DFT (PBEsol) predicts that Sc₂AlN₃ in P3̄m1, No. 164 (uniaxially strained by +2% along [11̄00]) has a lowest optical phonon frequency at Γ (imaginary shown as negative) of 179.2 1/cm.

DFT (PBE) predicts that W₂ReO₉ in Cmmm, No. 65 (remark: doubtful) has a formation energy per atom of -2.0 eV per atom.

PBE+U gives NaHgFeF₆ in P321, No. 150 a lattice constant a of 9.399 angstrom and a c-axis lattice parameter of 5.204 angstrom.

r2SCAN meta-GGA gives BaSrHfPbO₆ in Pmmm, No. 47 (with the lattice vectors of BaSrHfTiO₆) an average electron effective mass of 0.35 m_e.

DFT (PBE) gives ScGe2TaO8 in I-4 a formation energy per atom of -2.4 eV per atom.

r2SCAN meta-GGA predicts that CsGeBrI₂ in P4/mmm, No. 123 has a mean atomic volume of 39 Å³ per atom.

HSE06@PBE predicts that MgCd₅Se₃Te₃ in P3m1, No. 156 has a theoretical band-gap energy of 1.0 eV.

DFT-LDA gives a two-dimensional crystal of SnSiS₂Se₂ (remark: doubtful) an electron affinity χ of 6.1 eV.